Task: estimate the r2SCAN+D3(BJ) result for C5FeO5 (C2/c) (remark: doubtful).
Answer: harmonic average of the effective mass of holes over crystal directions 6.390 mₑ

Q: What does rVV10 give for Mo₄ReS₉Te (Cm)?
A: The magnetic moment is 0.0 μB/atom.

Task: estimate the r2SCAN result for chalcopyrite MgGeAs₂ (at 2 GPa).
Answer: harmonic average of the effective mass of holes over crystal directions 0.208 mₑ

Q: What does PBEsol give for ordered Rb₂Zr₀.₅Ti₀.₅Sb₂ (I222)?
A: The formation energy per atom is -0.4 eV/atom.

Task: estimate the LDA result for VMnFeMg (F4̄3m) (remark: doubtful).
Answer: density of states N(E) averaged over approximately E_F ± 0.4 eV 1.171 states/eV per atom, spin polarization around the Fermi energy -29.90 % and highest spin moment of any atom 2.673 Bohr magnetons

Task: estimate the r2SCAN result for TiRu₄NiAl₂ (R3̄m).
Answer: cell parameter a 4.219 Å, cell parameter along the c axis 20.60 Å, crystallographic density D_x 8.858 g cm⁻³ and average nearest-neighbor distance 2.532 Å

Q: What does OFR2 give for Fe₇Co₅PtNi (P4mm)?
A: The density of states N(E) averaged over approximately E_F ± 0.4 eV is 0.813 states/eV per atom, the spin polarization around the Fermi energy is -64.86 % and the highest spin moment of any atom is 2.960 Bohr magnetons.

Task: estimate the HSE06 result for dolomite-type Mg₀.₅Cd₀.₅CO₃.
Answer: computed lowest direct band-gap energy E_dir 6.465 eV

Q: What does r2SCAN give for ZrO₂ (P4₂/nmc) ([001]–[110] shear strain: +0.75%)?
A: The strain energy is 0.077 meV atom⁻¹ and the shearing stress is 0.227 GPa.

Q: What does r2SCAN give for TiNiSi₃ (Cmmm)?
A: The atomic volume is 14 Å3/atom.

Task: estimate the HSE06 result for Zr6RuC (P-1).
Answer: atomic volume 20 Å3/atom

Q: What does r2SCAN+rVV10 give for C₂H₈FN₄O₄P (Cc) (remark: doubtful)?
A: The average electron effective mass is 3.34 mₑ.